Pnnm Zr2Se(010) on P63/mmc Ru(0001) by r2SCAN+rVV10 -> work of separation (WoS) 3.81 J m⁻², shortest interatomic distance across the interface 2.40 Å, work function of Zr₂Se minus that of Ru -1.29 eV
hexagonal MoP(10-11) deposited on cubic CrN(100) by r2SCAN+rVV10 (remark: this method failed a lab check: work of separation) -> work of separation (WoS) 2.80 J m⁻²
orthorhombic MoO₃(100) deposited on cubic ZnTe(100) by r2SCAN+rVV10 -> work of separation (WoS) 0.327 J m⁻², shortest interatomic distance across the interface 2.01 Å, interfacial dipole shift 1.48 eV
P-6m2 MoP(10-10) on P42/mnm ZnSb2O6(100) by r2SCAN+rVV10 (remark: this method failed a lab check: work of separation) -> work of separation (WoS) 1.50 J m⁻²
P-3m1 MgI2(0001) on R-3m RbSmS2(0001) by r2SCAN+rVV10 -> work of separation (WoS) 0.150 J m⁻², shortest interatomic distance across the interface 3.82 Å, interfacial dipole shift 0.515 eV
orthorhombic Ba₂ZnSb₂(110) deposited on trigonal La₂O₃(0001) by r2SCAN+rVV10 -> work of separation (WoS) 0.521 J m⁻², shortest interatomic distance across the interface 2.53 Å, interfacial dipole shift -0.582 eV
hexagonal MoN(11-20) deposited on cubic BaMoO₃(111), lattice match 2 by r2SCAN+rVV10 -> work of separation (WoS) 3.84 J m⁻², shortest interatomic distance across the interface 2.04 Å, work function of MoN minus that of BaMoO₃ 0.0955 eV
CaCu5-type ThIr₅(10-10) deposited on trigonal PtSe₂(0001) by r2SCAN+rVV10 -> work of separation (WoS) 2.10 J m⁻², shortest interatomic distance across the interface 2.45 Å, work function of ThIr₅ minus that of PtSe₂ -1.18 eV
hexagonal PdTe(10-10) deposited on tetragonal AlGaAs₂(100) [zincblende (110)] by r2SCAN+rVV10 (remark: this method failed a lab check: work of separation) -> work of separation (WoS) 1.01 J m⁻²
tetragonal Nd₂O₂Te(101) deposited on cubic CaS(100) by r2SCAN+rVV10 -> work of separation (WoS) 0.858 J m⁻², shortest interatomic distance across the interface 2.37 Å, interfacial dipole shift -0.947 eV
face-centered cubic Pb(111) deposited on cubic TiIr₃(111), lattice match 2 by r2SCAN+rVV10 -> work of separation (WoS) 2.49 J m⁻², shortest interatomic distance across the interface 2.67 Å, work function of Pb minus that of TiIr₃ -1.45 eV
rutile-type IrO₂(110) deposited on cubic TiN(100) by r2SCAN+rVV10 -> work of separation (WoS) 2.48 J m⁻², shortest interatomic distance across the interface 1.89 Å, work function of IrO₂ minus that of TiN 3.23 eV